Computed values

According to r2SCAN+rVV10, Zn2(NH2)F3 [Cm] has an E<sub>f</sub> of -1.62 eV atom⁻¹.

According to r2SCAN+D4, BiZnTe [R-3m] has a volume per atom of 32.0 Å³/atom.

At the r2SCAN+rVV10 level, Tl4ICl3 [Im-3m] shows an E<sub>f</sub> of -1.05 eV atom⁻¹.

At the r2SCAN, of the electrons alone level, Tl2CdSnSe4 [I-42m] shows a refractive index (RI) of 2.848 and a birefringence of 0.122.

According to r²SCAN, CaCl2-type platinum dioxide has an E<sub>f</sub> of -0.62 eV atom⁻¹. As measured, PtO2 (phase not stated) has a formation enthalpy of -134 kJ/mol (298 K).

According to r2SCAN+rVV10, MgIn<sub>2</sub>Te<sub>3</sub> [I4/mmm, No. 139] has an E<sub>f</sub> of -0.58 eV atom⁻¹.

At the r²SCAN level, SrGa<sub>6</sub> [Cmmm, No. 65] shows a net magnetization of 0.00 Bohr magnetons per atom.

According to r2SCAN+rVV10, PaO<sub>2</sub>Br [Cmcm, No. 63] has a volume per atom of 21.3 Å³/atom.

According to r²SCAN, MgZn<sub>12</sub> [P6/mmm, No. 191] has a volume per atom of 15.1 Å³/atom.

According to GW (G0W0 from r2SCAN), Mg3As2 [Pbcn] (start: r²SCAN) has a computed energy band gap of 1.96 eV. Experimentally, Mg3As2 (cubic, Ia-3) has a band gap of 2.6 eV.

At the r²SCAN level, RbLa2PaO6 [P-3m1] (temperature: 300) shows a LTC in the direction of easiest heat flow at 300 K from the phonon Boltzmann equation at the r2SCAN level of 5.88 W/(m·K), a lattice thermal conductivity along the least conductive direction at 300 K (r2SCAN) of 1.51 W/(m·K), a κ<sub>L</sub>,max/κ<sub>L</sub>,min (r2SCAN, 300 K) of 3.9, an average lattice thermal conductivity κ<sub>L</sub> at 300 K without isotope scattering (Boltzmann transport equation, r2SCAN) of 4.43 W/(m·K), a mean relative phonon linewidth at 300 K (r2SCAN) of 2.5 % and a wave-like tunneling fraction of the lattice thermal conductivity at 300 K from the Boltzmann transport equation with r2SCAN of 7 %.

According to PBEsol, Ca2MgCd [P4/mmm] has a room-temperature resistivity of 12.9 μΩ-cm.

According to r²SCAN, YBe<sub>2</sub>Al<sub>2</sub> [I4/mmm, No. 139] has a room-temperature resistivity of 9.1 μΩ-cm.

According to r²SCAN, La2MnCrO6 [C2/m] has a maximum on-site magnetic moment of 3.17 μ_B, a magnetic polarization J of 0.00 T and a lowest energy among non-FM spin configurations, referenced to FM of -42 meV per magnetic atom.

At the r²SCAN level, sodium pyrosulfate [P-1, No. 2] shows a ρ of 2.64 g cm⁻³, a decomposition energy ΔE<sub>d</sub> (compound minus competing phases) of -89 meV/atom and a cohesive energy of 4.29 eV atom⁻¹. Experimentally, it has a density of 2.66 g/cm³ (298 K).

According to HSE06, on the structure from r2SCAN, of the electrons alone, at long wavelengths, CsSbB<sub>2</sub>O<sub>6</sub> [Pna2<sub>1</sub>, No. 33] has a n<sub>HSE06</sub> of 1.701 and a HSE06-calculated refractive-index anisotropy Δn of 0.069.

At the r²SCAN level, Sm<sub>2</sub>InGe<sub>2</sub> [P4/mbm, No. 127] shows an E<sub>f</sub> of -0.85 eV atom⁻¹.

At the r2SCAN+D4 level, tungsten trioxide [Cmcm, No. 63] shows a smallest principal effective mass of holes of 1.13 m₀, a separation ΔE between the top valence band and the next lower band at the hole band edge of 0.00 eV and an average in-plane m<sub>e</sub>* of 0.22 m₀.

According to r²SCAN, ScHfOsIr [F-43m, No. 216] has a volume per atom of 16.8 Å³/atom.

At the r2SCAN+rVV10 level, barium copper sulfur fluoride [P4/nmm, No. 129] shows an E<sub>f</sub> of -2.31 eV atom⁻¹.

At the a constant relaxation time in r2SCAN with spin-orbit coupling level, CuCl [I41/amd] (temperature: 600, doping: 21) shows a thermopower at 600 K for hole doping of 10²¹ cm⁻³ within the constant scattering time approximation of 239 μV K⁻¹.

At the r2SCAN, for the best-conducting or the mean polarisation level, zirconium silicon sulfide [P4/nmm, No. 129] (wavelength: 827, thickness: 10) (remark: above a zero of ε1 at 1.09 eV that is too damped to count) shows a lowest plasmon energy for the most conductive or the average polarisation of 19.93 eV.

At the r²SCAN level, ZrRh<sub>6</sub>Si<sub>4</sub> [P-6m2, No. 187] shows a ρ of 8.81 g cm⁻³, a cohesive energy of 6.15 eV atom⁻¹ and a Fermi-level density of states of 0.338 per eV per atom.

At the DD-r2SCANH with spin-orbit coupling level, Ba<sub>2</sub>HOI [Cmme, No. 67] shows an E<sub>g</sub>^dir − E<sub>g</sub> (DD-r2SCANH) of 0.22 eV.

At the r²SCAN level, Ra2Pt [Fd-3m] shows a ρ of 7.33 g cm⁻³, a decomposition energy ΔE<sub>d</sub> (compound minus competing phases) of 9 meV/atom, a cohesive energy of 3.51 eV atom⁻¹ and a Fermi-level density of states of 0.85 per eV per atom.

At the a learned potential, on a structure that the potential relaxed and DFT didn't level, Sr<sub>2</sub>CuRuN<sub>2</sub> [Pmmm, No. 47] shows a volume of the MLFF-optimized structure without DFT optimization of 17.85 Å³/atom, a formation energy from a machine-learning potential on its own relaxed structure without DFT relaxation of -0.344 eV atom⁻¹ and a MLIP energy above competing phases (MLIP-relaxed structure, no DFT relaxation) of 112 meV/atom.

At the HSE06 level, NaLiTe [P6<sub>3</sub>mc, No. 186] shows a computed energy band gap of 3.00 eV.

According to r2SCAN+rVV10, CsSnF3 [R3m] has a ρ of 4.69 g cm⁻³ and a cohesive energy of 4.08 eV atom⁻¹.

At the r²SCAN level, half-Heusler HoNiSb shows a ρ of 9.23 g cm⁻³ and a decomposition energy ΔE<sub>d</sub> (compound minus competing phases) of -109 meV/atom.

According to r²SCAN, CaPdF<sub>4</sub> [I4/mcm, No. 140] has a volume per atom of 13.4 Å³/atom.

At the HSE06 level, K<sub>3</sub>Sc<sub>2</sub>V<sub>3</sub>O<sub>12</sub> [C2/c, No. 15] shows a computed minimum direct energy gap of 4.96 eV.

According to r2SCAN+rVV10, LiRuAs [P4/nmm, No. 129] has a net magnetization of 0.00 Bohr magnetons per atom.